Calculated properties

DFT-r2SCAN gives Rh at the Σ11 (332)[11̄0] STGB in bcc Mo (areal solute density 1/0.93 nm⁻²) (remark: not checked against measurements) a surface segregation energy from a substitutional site in bulk Mo, solute at its most stable site on either fracture surface (negative if bound) of -1.27 eV.